First-principles data

Crystal	Functional	Remark	Result
Co<sub>2</sub>FeAl(110) [Fm-3m]/CaSnO<sub>3</sub>(001) [Pnma] interface	r2SCAN+rVV10	this method failed a lab check: work of separation	interface separation energy 2.31 J m⁻²
P-421c Pd4Se(100) on Pca21 ZrO2(210), fit 2	r2SCAN+rVV10	this method failed a lab check: work of separation	interface separation energy 1.59 J m⁻²
Ga/InAlAs<sub>2</sub>(110) interface	r2SCAN with HSE06 band edges	this method failed a lab check: a barrier's change between two contacts on one III–V crystal; this method failed a lab check: a barrier's change between two nitrides or other such compounds on Si or Ge	Φ<sub>Bn</sub> 0.696 eV; Φ<sub>Bp</sub> 0.665 eV
Na(100) [Im-3m]/Ti<sub>6</sub>Ge<sub>5</sub>(010) [Ibam] interface	r2SCAN+rVV10	-	interface separation energy 1.03 J m⁻²; minimum interfacial distance 2.79 Å; work function of Na minus that of Ti<sub>6</sub>Ge<sub>5</sub> -2.13 eV
MgPd(110) [Pm-3m]/BiAlO<sub>3</sub>(11-20) [R3c] interface	r2SCAN+rVV10	-	minimum interfacial distance 1.97 Å
NbS<sub>2</sub>/TiS<sub>3</sub> monolayer	r2SCAN+rVV10	-	rigid work of separation 0.311 J m⁻²; height of the monolayer above the substrate surface 3.29 Å; contact work function 6.24 eV; vacuum level change (sheet-covered minus bare surface) -0.596 eV
TiAl(101) [P4/mmm]/RbAgO(101) [I4/mmm] interface	r2SCAN+rVV10	this method failed a lab check: work of separation	interface separation energy 2.12 J m⁻²
P63/mcm Nb5N6(0001) on Pnma Fe3C(010)	r2SCAN+rVV10	-	interface separation energy 2.93 J m⁻²; minimum interfacial distance 2.24 Å; work function of Nb<sub>5</sub>N<sub>6</sub> minus that of Fe<sub>3</sub>C -0.696 eV
Na(111) [Im-3m]/CaNb<sub>2</sub>O<sub>4</sub>(010) [Pbcm] interface	r2SCAN+rVV10	this method failed a lab check: work of separation	interface separation energy 1.09 J m⁻²
YSi<sub>2</sub>(001) [I4<sub>1</sub>/amd]/LaPd<sub>3</sub>(100) [Pm-3m] interface	r2SCAN+rVV10	-	interface separation energy 3.99 J m⁻²; minimum interfacial distance 2.27 Å; work function of YSi<sub>2</sub> minus that of LaPd<sub>3</sub> -0.319 eV
Pt3La on amorphous Al2O3	r2SCAN with HSE06 band edges	a learned potential made the glass; doubtful	Φ<sub>Bp</sub> 4.16 eV
Ti<sub>5</sub>Si<sub>3</sub>(10-10) [P6<sub>3</sub>/mcm]/HgCdTe<sub>2</sub>(100) [P-4m2] [zincblende (110)] interface, coincidence cell 2	r2SCAN+rVV10	this method failed a lab check: work of separation	interface separation energy 1.97 J m⁻²
CuAlO<sub>2</sub>(11-20) [R-3m] with a WS<sub>2</sub>(0001) [P6<sub>3</sub>/mmc] overlayer	r2SCAN+rVV10 with HSE06 band edges	-	valence band offset E<sub>v</sub>(WS<sub>2</sub>) − E<sub>v</sub>(CuAlO<sub>2</sub>) 0.00939 eV; conduction band offset E<sub>c</sub>(WS<sub>2</sub>) − E<sub>c</sub>(CuAlO<sub>2</sub>) -1.98 eV
F-43m BeTe(110) on P-4m2 Ga2AsP(100) [zincblende (110)]	r2SCAN+rVV10 with HSE06 band edges	-	valence band offset E<sub>v</sub>(BeTe) − E<sub>v</sub>(Ga<sub>2</sub>AsP) -0.0641 eV; conduction band offset E<sub>c</sub>(BeTe) − E<sub>c</sub>(Ga<sub>2</sub>AsP) 0.560 eV
P-3m1 Sc2C(0001) on I41/amd BaCu2O2(100)	r2SCAN+rVV10	-	minimum interfacial distance 2.06 Å; interface dipole potential step ΔV 2.25 eV
PtSi/Al<sub>2</sub>O<sub>3</sub> stack	DFT (r2SCAN)	a learned potential made the glass	vacuum work function of the electrode cleaved from the insulator 4.87 eV; unrelaxed work of adhesion 1.49 J m⁻²
ZrSeS on PdSe2	HSE06 with r2SCAN's spin-orbit shift	-	calculated energy gap of PdSe<sub>2</sub> 2.25 eV; calculated energy gap of ZrSeS 1.38 eV
RbDyO<sub>2</sub>(0001) [R-3m] with a Ba<sub>3</sub>V<sub>2</sub>O<sub>8</sub>(0001) [R-3m] overlayer	r2SCAN+rVV10 with HSE06 band edges	4f levels left out	valence band offset E<sub>v</sub>(Ba<sub>3</sub>V<sub>2</sub>O<sub>8</sub>) − E<sub>v</sub>(RbDyO<sub>2</sub>) -2.41 eV; conduction band offset E<sub>c</sub>(Ba<sub>3</sub>V<sub>2</sub>O<sub>8</sub>) − E<sub>c</sub>(RbDyO<sub>2</sub>) -2.10 eV
BaTe(100) [Fm-3m] with a La<sub>2</sub>O<sub>2</sub>S(0001) [P-3m1] overlayer	r2SCAN+rVV10 with HSE06 band edges	-	valence band offset E<sub>v</sub>(La<sub>2</sub>O<sub>2</sub>S) − E<sub>v</sub>(BaTe) -1.52 eV; conduction band offset E<sub>c</sub>(La<sub>2</sub>O<sub>2</sub>S) − E<sub>c</sub>(BaTe) 0.518 eV
Zr3Bi on amorphous Al2O3	r2SCAN with HSE06 band edges	a learned potential made the glass; doubtful	Φ<sub>Bp</sub> 4.77 eV
TiPtGe(100) [F-43m] with a SrO(100) [Fm-3m] overlayer	r2SCAN+rVV10 with HSE06 band edges	-	valence band offset E<sub>v</sub>(SrO) − E<sub>v</sub>(TiPtGe) -3.51 eV; conduction band offset E<sub>c</sub>(SrO) − E<sub>c</sub>(TiPtGe) -0.244 eV
CdS<sub>1−x</sub>Se<sub>x</sub> (x = 0.6875)/CdSe on GaSb(001)	HSE06 + SOC	-	conduction band offset E<sub>c</sub>(CdSe) − E<sub>c</sub>(CdS<sub>0.3125</sub>Se<sub>0.6875</sub>) -0.0300 eV; valence band offset E<sub>v</sub>(CdS<sub>0.3125</sub>Se<sub>0.6875</sub>) − E<sub>v</sub>(CdSe) -0.0893 eV; calculated energy gap of CdS<sub>0.3125</sub>Se<sub>0.6875</sub> 1.51 eV; calculated energy gap of CdSe 1.39 eV
Ta(110) [Im-3m]/SrTiO<sub>3</sub>(100) [Pm-3m] interface	r2SCAN+rVV10	this method failed a lab check: work of separation	interface separation energy 3.03 J m⁻²
WTe2 on PtS2	r2SCAN+rVV10	-	binding energy per unit area 16.3 meV/Å²; vdW gap width 3.60 Å; potential step due to the interface dipole -0.209 eV